At the transition-state theory on rev-vdW-DF2//r2SCAN+rVV10 level, the reaction Mo(CO)6 → Mo(CO)5* + CO on Si(100)-(2×1), with one Cl on each dimer atom (1.18 nm² cell, gas at 10 Pa) (remark: this method missed its lab check on sticking probabilities) shows an Arrhenius activation energy at 250 °C, relative to the adsorbed state of 1.54 eV, a log10(k/s⁻¹) from the adsorbed state at 250 °C of -1.3, a common logarithm of the rate coefficient for the reverse process (per second) at 250 °C of 7.7 and a log10 of the reactive sticking coefficient at 250 °C of -16.1.
At the transition-state theory on HSE06-D3(BJ)//r2SCAN+rVV10 level, the reaction O-H* + MoCl5 → O-MoCl4* + HCl at a full inhibitor layer of butanoic acid (bound by nPrCOOH + OH* → C4H7O2* + H2O; 4.5 per nm²), less one molecule per cell, on OH-terminated amorphous Al2O3 (7.2 OH nm⁻²) (1.11 nm² surface unit cell, gas-phase pressure of 10 Pa) (remark: not checked against measurements; an unconfirmed saddle; one patch of a glass that a learned potential made; the reference layer relaxed to a lower form; the slab has a lower form; with estimated vibrations) shows an Arrhenius activation energy at 400 °C, relative to the adsorbed state of 1.91 eV, a log10(k/s⁻¹) from the adsorbed state at 400 °C of -1.1 and a log10 of the reactive sticking coefficient at 400 °C of -7.3.
According to transition-state theory on r2SCAN+rVV10, the reaction C2H3O2* + H2 → AcOH + H* at a full inhibitor layer of acetic acid (bound by AcOH + OH* → C2H3O2* + H2O; 0.7 per nm²) on methylated amorphous SiO2 (a model of SiOCH), with 2.8 Si-CH3 and 1.4 OH per nm² (1.45 nm² cell, gas at 10 Pa) (remark: this method missed its lab check on layers' densities and losses; one patch of a glass that a learned potential made; the slab may have a lower form) has an Arrhenius activation energy at 250 °C, relative to the adsorbed state of 1.49 eV, a log10(A / s⁻¹) for the reaction from the adsorbed state at 250 °C of 9.6, a log10(k/s⁻¹) from the adsorbed state at 250 °C of -4.7, a common logarithm of the rate coefficient for the reverse process (per second) at 250 °C of 5.1, an Arrhenius activation energy for product desorption into the gas phase at 250 °C of 0.35 eV and a log10 of the product desorption prefactor in s⁻¹ (250 °C) of 16.1.
According to transition-state theory on optB88-vdW//r2SCAN+rVV10, the reaction SiH2I2 → SiHI2* + H* at a full inhibitor layer of butanethiol (bound by BuSH → C4H9S* + ½ H2; 6.1 per nm²) on bare Cu(111) (1.48 nm² cell, gas at 10 Pa) (remark: not checked against measurements; a higher saddle may lie on the way; an unconfirmed saddle; other bonds change too; the inhibitors move aside, over an unknown barrier; with estimated vibrations) has an Arrhenius activation energy at 400 °C, relative to the adsorbed state of 2.68 eV, a log10(k/s⁻¹) from the adsorbed state at 400 °C of -5.9, a common logarithm of the rate coefficient for the reverse process (per second) at 400 °C of 10.5 and a log10 of the reactive sticking coefficient at 400 °C of -20.6.
According to transition-state theory on r2SCAN+rVV10, the reaction Ru(EtCp)(dmpd) → C14H19Ru* + H* (by C-H scission; Ru(EtCp)(dmpd) = (2,4-dimethylpentadienyl)(ethylcyclopentadienyl)ruthenium) at a full inhibitor layer of aniline (bound by aniline → C6H6N* + ½ H2; 1.9 per nm²) on bare Ru(0001) (1.57 nm² cell, gas at 10 Pa) (remark: not checked against measurements; with estimated vibrations) has an Arrhenius activation energy at 250 °C, relative to the adsorbed state of 0.16 eV, a log10(A / s⁻¹) for the reaction from the adsorbed state at 250 °C of 14.0, a log10(k/s⁻¹) from the adsorbed state at 250 °C of 12.5, a common logarithm of the rate coefficient for the reverse process (per second) at 250 °C of 6.3 and a log10 of the reactive sticking coefficient at 250 °C of 0.0.
At the transition-state theory on optB88-vdW//r2SCAN+rVV10 level, the reaction N-H* + Mo(NMe2)4 → N-Mo(NMe2)3* + HNMe2 (Mo(NMe2)4 = tetrakis(dimethylamido)molybdenum) at a full inhibitor layer of acetic acid (bound by AcOH + NH2* → C2H3O2* + NH3; 4.3 per nm²), less one molecule per cell, on a-Si3N4 surface bearing 4.3 NH2 groups and 4.3 NH groups per nm² (1.16 nm² surface unit cell, gas-phase pressure of 10 Pa) (remark: not checked against measurements; its edge-sharing tetrahedra may be unusually reactive; one patch of a glass that a learned potential made; the slab has a lower form; with estimated vibrations) shows an Arrhenius activation energy at 250 °C, relative to the adsorbed state of 1.63 eV, a log10(k/s⁻¹) from the adsorbed state at 250 °C of -5.9 and a log10 of the reactive sticking coefficient at 250 °C of -15.7.
At the transition-state theory on optB88-vdW//r2SCAN+rVV10 level, the reaction Ru(tmm)(CO)3 → C7H5O3Ru* + H* (by C-H scission; Ru(tmm)(CO)3 = tricarbonyl(trimethylenemethane)ruthenium) at a full inhibitor layer of bis(dimethylamino)dimethylsilane (bound by SiMe2(NMe2)2 → SiC6H17N2* + ½ H2; 0.7 per nm²) on bare Co(0001) (1.47 nm² cell, gas at 10 Pa) (remark: not checked against measurements; with estimated vibrations) shows an Arrhenius activation energy at 250 °C, relative to the adsorbed state of 0.47 eV, a log10(k/s⁻¹) from the adsorbed state at 250 °C of 8.3, a common logarithm of the rate coefficient for the reverse process (per second) at 250 °C of 10.0 and a log10 of the reactive sticking coefficient at 250 °C of 0.0.
At the transition-state theory on rev-vdW-DF2//r2SCAN+rVV10 level, the reaction HfCp2Me2 → Hf(C5H5)2Me* + Me* (HfCp2Me2 = bis(cyclopentadienyl)dimethylhafnium) on W(110) (clean surface) (1.13 nm² surface unit cell, gas-phase pressure of 10 Pa) (remark: this method missed its lab check on sticking probabilities; the adsorbed molecule has a nearly broken bond) shows an Arrhenius activation energy at 250 °C, relative to the adsorbed state of 1.88 eV, a log10(k/s⁻¹) from the adsorbed state at 250 °C of -4.7 and a log10 of the forward turnover frequency in s⁻¹ at 250 °C, neglecting the reverse reaction of -4.7.
At the transition-state theory on optB88-vdW//r2SCAN+rVV10 level, the reaction [C2H3O2]* + HfCl4 → Cl* + [C2H3O2]HfCl3* at a full inhibitor layer of acetic acid (bound by AcOH + OH* → C2H3O2* + H2O; 5.7 per nm²) on native cobalt oxide, modelled as wurtzite CoO(0001) with 5.7 bridging OH/nm² (1.40 nm² surface unit cell, gas-phase pressure of 10 Pa) (remark: not checked against measurements; a higher saddle may lie on the way; an unconfirmed saddle; this method nearly closes the oxide's gap; with estimated vibrations) shows an Arrhenius activation energy at 250 °C, relative to the adsorbed state of 0.35 eV, a log10(k/s⁻¹) from the adsorbed state at 250 °C of 9.7 and a log10 of the forward turnover frequency in s⁻¹ at 250 °C, neglecting the reverse reaction of 0.5.
According to transition-state theory on HSE06-D3(BJ)//r2SCAN+rVV10, the reaction Ru(tmm)(CO)3 → Ru(tmm)(CO)2* + CO (Ru(tmm)(CO)3 = tricarbonyl(trimethylenemethane)ruthenium) at a full inhibitor layer of 3-hexyne (bound by hexyne + H* → C6H11*; 2.8 per nm²), less one molecule per cell, on Cu2O(100) with 5.6 bridging OH per nm² (a model of copper's native oxide) (1.43 nm² cell, gas at 10 Pa) (remark: not checked against measurements; with estimated vibrations) has an Arrhenius activation energy at 250 °C, relative to the adsorbed state of 2.25 eV, a log10(k/s⁻¹) from the adsorbed state at 250 °C of -9.9, a common logarithm of the rate coefficient for the reverse process (per second) at 250 °C of 7.3 and a log10 of the reactive sticking coefficient at 250 °C of -19.9.
At the transition-state theory on HSE06-D3(BJ)//r2SCAN+rVV10 level, the reaction O-H* + Ru(tmm)(CO)3 → O-Ru(CO)3(tmm·H)* (Ru(tmm)(CO)3 = tricarbonyl(trimethylenemethane)ruthenium) at a full inhibitor layer of acetic acid (bound by AcOH + OH* → C2H3O2* + H2O; 3.9 per nm²), less one molecule per cell, on amorphous Ta2O5 with 4.7 OH per nm² (1.27 nm² cell, gas at 10 Pa) (remark: not checked against measurements; one patch of a glass that a learned potential made; the slab has a lower form; with estimated vibrations) shows an Arrhenius activation energy at 250 °C, relative to the adsorbed state of 1.01 eV, a log10(k/s⁻¹) from the adsorbed state at 250 °C of 2.9, a common logarithm of the rate coefficient for the reverse process (per second) at 250 °C of 7.8 and a log10 of the forward turnover frequency in s⁻¹ at 250 °C, neglecting the reverse reaction of 0.5.
According to transition-state theory on rev-vdW-DF2//r2SCAN+rVV10, the reaction Ru(PhEt)(Et-chd) → Ru(PhEt)* + Et-chd* (Ru(PhEt)(Et-chd) = (1-ethyl-1,4-cyclohexadiene)(ethylbenzene)ruthenium) at a full inhibitor layer of aniline (bound by aniline → C6H6N* + ½ H2; 4.5 per nm²) on pristine (100) surface of TiN (1.78 nm² surface unit cell, gas-phase pressure of 10 Pa) (remark: not checked against measurements; a structure isn't fully relaxed; a surface atom is drawn up, over an unknown barrier; from a constrained structure, not a true saddle; its electronic state is in doubt; with estimated vibrations) has an Arrhenius activation energy at 250 °C, relative to the adsorbed state of 6.22 eV, a log10(k/s⁻¹) from the adsorbed state at 250 °C of -46.0 and a log10 of the reactive sticking coefficient at 250 °C of -61.1.
According to transition-state theory on HSE06-D3(BJ)//r2SCAN+rVV10, the reaction O-H* + HfCp(NMe2)3 → O-Hf(C5H5)(NMe2)2* + HNMe2 (HfCp(NMe2)3 = (cyclopentadienyl)tris(dimethylamido)hafnium) at a full inhibitor layer of ethanol (bound by EtOH + OH* → C2H5O* + H2O; 5.9 per nm²), less one molecule per cell, on OH-terminated amorphous HfO2 (6.7 OH nm⁻²) (1.19 nm² surface unit cell, gas-phase pressure of 10 Pa) (remark: not checked against measurements; one patch of a glass that a learned potential made; with estimated vibrations) has an Arrhenius activation energy at 250 °C, relative to the adsorbed state of 2.18 eV, a log10(k/s⁻¹) from the adsorbed state at 250 °C of -12.9 and a log10 of the reactive sticking coefficient at 250 °C of -25.2.
At the transition-state theory on optB88-vdW//r2SCAN+rVV10 level, the reaction O-H* + MoO2Cl2 → O-MoO2Cl* + HCl at a full inhibitor layer of butylphosphonic acid (bound by BuPO3H2 + OH* → PC4H10O3* + H2O; 3.4 per nm²), less one molecule per cell, on amorphous MoO3 with 4.1 OH per nm² (a model of molybdenum's native oxide) (1.46 nm² cell, gas at 10 Pa) (remark: not checked against measurements; from a constrained structure, not a true saddle; one patch of a glass that a learned potential made; the products lie above the transition state; the reference layer relaxed to a lower form; with estimated vibrations) shows an Arrhenius activation energy at 400 °C, relative to the adsorbed state of 0.60 eV, a log10(k/s⁻¹) from the adsorbed state at 400 °C of 8.7 and a log10 of the reactive sticking coefficient at 400 °C of -3.6.
According to transition-state theory on rev-vdW-DF2//r2SCAN+rVV10, the reaction O-H* + Ru(EtCp)2 → O-Ru(EtCp)* + EtCpH (Ru(EtCp)2 = bis(ethylcyclopentadienyl)ruthenium) at a full inhibitor layer of (dimethylamino)trimethylsilane (bound by SiMe3(NMe2) + H* → SiC3H9* + C2H7N; 3.4 per nm²), less one molecule per cell, on OH-terminated amorphous InGaZnO4 (6.9 OH nm⁻²) (1.16 nm² surface unit cell, gas-phase pressure of 10 Pa) (remark: not checked against measurements; one patch of a glass that a learned potential made; the slab has a lower form; with estimated vibrations) has an Arrhenius activation energy at 250 °C, relative to the adsorbed state of 4.16 eV, a log10(k/s⁻¹) from the adsorbed state at 250 °C of -27.4, a common logarithm of the rate coefficient for the reverse process (per second) at 250 °C of 1.5 and a log10 of the reactive sticking coefficient at 250 °C of -40.1.
At the transition-state theory on rev-vdW-DF2//r2SCAN+rVV10 level, the reaction Al(iBu)3 → Al(iBu)2* + iBu* (Al(iBu)3 = triisobutylaluminium) on Mo(110) (clean surface) (1.54 nm² surface unit cell, gas-phase pressure of 10 Pa) (remark: this method missed its lab check on sticking probabilities) shows an Arrhenius activation energy at 250 °C, relative to the adsorbed state of 0.05 eV, a log10(k/s⁻¹) from the adsorbed state at 250 °C of 12.7, a common logarithm of the rate coefficient for the reverse process (per second) at 250 °C of 5.2 and a log10 of the reactive sticking coefficient at 250 °C of 0.0.